Simulation summary

Crystal	Space group	Case	measured	Theory	Result
MnSbClF4	P-1	-	-	r2SCAN+rVV10	ρ 4.06 g/cc; energy relative to competing phases 39 meV per atom; cohesive energy per atom 3.96 eV/atom
KNi4O8	P2/m	-	-	r2SCAN+U	largest local moment 0.95 μB; magnetisation μ0M 0.07 T; magnitude of the spin polarization at the Fermi level 100 %
Na3Fe2O3(PO4)	P1	-	-	PBE	formation enthalpy -1.82 eV/atom
La6OsI10	P-1	-	-	r2SCAN+rVV10	largest local moment 0.13 μB
Pb2CrWO6	I4mm	-	-	r2SCAN+U	FM stabilisation energy against the most favourable competing order -62 meV per magnetic atom
Ba2Lu6S11	C2/m	-	-	r2SCAN+rVV10	theoretical minimum direct band gap 1.79 eV
Nb9O18I10	C2/m	without spin polarization	-	r2SCAN+rVV10	cell volume per atom 22.5 Å³/atom
CsAuF2	I4/mcm	-	-	r2SCAN	ρ 6.57 g/cc; cohesive energy per atom 3.31 eV/atom
SnI2F2	I4/mmm	-	-	an optimally tuned hybrid (PBE-based, with a spin-orbit correction)	theoretical band gap indirectness (E_dir − Eg) from the optimally tuned hybrid 0.00 eV
MnBr2	P-3m1	-	density 4.385 g/cm³ (CdI2 type, 298 K, pycnometry in toluene), cohesive energy 209.4 kcal/mol, or 3.027 eV per atom (experimental atomization energy per formula unit)	r2SCAN	ρ 4.23 g/cc; cohesive energy per atom 3.20 eV/atom
SrYbCuS3	Cmcm	-	-	HSE06	theoretical energy gap 1.47 eV
Pb3WO6	R3m	without spin polarization	-	r2SCAN	theoretical minimum direct band gap 2.92 eV